1. Li3O (R-3c): r2SCAN density 0.86 g/cm3, energy relative to competing phases 218 meV per atom, E_coh per atom 3.16 eV per atom, Fermi-level density of states 0.23 per eV per atom
2. Ba8Pb2Sn3Sb3O24 (Pm-3m, cubic): r2SCAN density 7.24 g/cm3, energy relative to competing phases 19 meV per atom, E_coh per atom 4.97 eV per atom, Fermi-level density of states 0.10 per eV per atom
3. Na2In2Bi2Sb5As (P21/m): r2SCAN density 5.82 g/cm3, energy relative to competing phases 18 meV per atom, E_coh per atom 2.50 eV per atom
4. SiPF7 (Pmn2_1, orthorhombic): r²SCAN+rVV10 density 2.35 g/cm3, energy relative to competing phases 21 meV per atom, E_coh per atom 4.62 eV per atom
5. CaAl2 (P6/mmm): r²SCAN+rVV10 density 2.32 g/cm3, energy relative to competing phases 85 meV per atom, E_coh per atom 3.53 eV per atom, Fermi-level density of states 0.41 per eV per atom; vs measured: CaAl2 (Fd-3m): density = 2.405 g/cm³ (X-ray density)
6. Ti2TaO3 (P-6, hexagonal): r2SCAN density 8.28 g/cm3, energy relative to competing phases 257 meV per atom, E_coh per atom 6.69 eV per atom, Fermi-level density of states 0.39 per eV per atom
7. Hf3Be4C5 (R-3m, rhombohedral): r2SCAN density 8.97 g/cm3, energy relative to competing phases 50 meV per atom, E_coh per atom 6.67 eV per atom, Fermi-level density of states 0.08 per eV per atom
8. Sr3YO4 (I4/mmm, tetragonal): r2SCAN density 5.36 g/cm3, energy relative to competing phases 133 meV per atom, E_coh per atom 5.55 eV per atom, Fermi-level density of states 0.20 per eV per atom
9. BaMg5As4 (P-3m1, trigonal): r2SCAN density 3.88 g/cm3, energy relative to competing phases 27 meV per atom, E_coh per atom 3.15 eV per atom
10. body-centered cubic SF6: optB86b-vdW density 2.46 g/cm3, energy relative to competing phases 9 meV per atom; vs measured: SF6 (phase not stated): density = 2.51 g/cm³ (solid)
11. Lu3Sc2Ge3 (P6_3/mcm, hexagonal): r2SCAN density 8.02 g/cm3, E_coh per atom 4.99 eV per atom, Fermi-level density of states 0.514 per eV per atom
12. Au3Hg (Pm-3m, cubic): r2SCAN density 17.85 g/cm3, energy relative to competing phases 50 meV per atom, E_coh per atom 2.62 eV per atom, Fermi-level density of states 0.30 per eV per atom
13. Ta4ON4 (I4/m, tetragonal): r2SCAN density 13.23 g/cm3, energy relative to competing phases 225 meV per atom, E_coh per atom 7.39 eV per atom, Fermi-level density of states 0.37 per eV per atom
14. K2Ba2FeNb3O12 (R3m, rhombohedral): r²SCAN+U density 5.54 g/cm3, energy relative to competing phases 13 meV per atom
15. defect-spinel Al2S3: r2SCAN density 2.69 g/cm3, energy relative to competing phases -68 meV per atom, E_coh per atom 4.45 eV per atom; vs measured: Al2S3 (P61): cohesive energy = 4.59 eV per atom (heats of formation); Al2S3 (wurtzite, P63mc): density = 2.55 g/cm³
16. Cu13Mg6Co4Sb3O26 (R3, rhombohedral): r²SCAN+U density 5.61 g/cm3, energy relative to competing phases 35 meV per atom, Fermi-level density of states 0.19 per eV per atom